Co10Ge3Si7 [Pmc21], (100) surface | DFT-r2SCAN (remark: on the second side of (100), O next to Co, H to Ge) | dissociation barrier of adsorbed H2O (r2SCAN) 0.84 eV | r2SCAN activation energy for H2O dissociation from the gas phase 0.25 eV | r2SCAN dissociative adsorption energy of H2O (adjacent fragments) -0.56 eV | ETS for H2O dissociation in r2SCAN 0.25 eV
SmTlSi [Cmcm] | r²SCAN+rVV10 (remark: 4f moments left out) | net spin moment 0.0 μB per atom
NaCa4AlSn3Te4O24 [P312] | r²SCAN+rVV10 | net spin moment 0.0 μB per atom
ZnInGaO4 [P2/m] | DFT-HSE06 | net spin moment 0.0 μB per atom
Ca3Pd3(BO3)4 [I-43d] | r²SCAN+rVV10 | shear modulus G 28 GPa | elastic modulus (E) 74 GPa
BeSi4O9 [C2] | DFT-HSE06 | computed lowest direct bandgap 7.75 eV | ρ 2.59 g/cm³ | energy above the convex hull of competing phases 23 meV/atom
La2Sc3RuSn2 [P4/mmm] | DFT-r2SCAN | volume per atom 26 Å^3/atom
Sc3PdCu [P4/nmm] | DFT-r2SCAN | net spin moment 0.1 μB per atom
V14Mo14O76Te [P1] | r²SCAN+rVV10 (remark: the magnetic order is undecided) | maximum on-site magnetic moment 0.62 μB | volume magnetization μ0M 0.03 T
Cu6Ge5O14(CO4) [P1] | r²SCAN+U | volume per atom 16 Å^3/atom
(110) half-Heusler TaIrGe surface | DFT-r2SCAN | surface energy 2.6 J m-2
ThIrGe [P6_3/mmc] | DFT-r2SCAN | bulk modulus B0 144 GPa